* diffusion of the Al self-interstitial along the coincidence interface of NiAl(110) with Si-terminated 3C-SiC(111), matched at 10:14 surface cells, rotated by 10.9°, SiC strained by 1.4% and -0.6%: DFT (PBEsol) (remark: the same calculation in r2SCAN missed its lab check; an idealized interface; the defect's lowest form includes an antisite, and might come apart; a path might leave an antisite behind) migration barrier (along [1-10]) 1.38 eV
* V2AlC (vanadium aluminum carbide) (space group P63/mmc, hexagonal), vacancy-mediated migration of Co, on Al's site, paired with a vacancy of Al: r2SCAN meta-GGA (remark: not checked against measurements; activation energies built on it missed their lab check) migration barrier (within the (001) plane) 1.02 eV, top of the highest hop in which the guest moves (above the lowest guest-vacancy pair) 1.02 eV
* AlN (aluminum nitride), diffusion of interstitial C, path: the lowest for long-range travel within one plane, charge +2: HSE06 hybrid DFT (remark: not checked against measurements) migration barrier 1.36 eV
* the Si vacancy on Si-terminated C49 TiSi2(021), ideal cut: r2SCAN meta-GGA (remark: this method missed its lab check on pure metals' adatoms; another, rearranged cut of this plane is lower; this ideal face wouldn't be stable in equilibrium) migration barrier (along [100]) 1.22 eV, activation energy of diffusion, formation plus migration (along [100], stoichiometric crystal at 300 °C) 1.57 eV, migration barrier counted from the lowest metastable state on its path (along [100]) 0.97 eV, migration barrier (across [100]) 1.45 eV, activation energy of diffusion, formation plus migration (across [100], stoichiometric crystal at 300 °C) 1.79 eV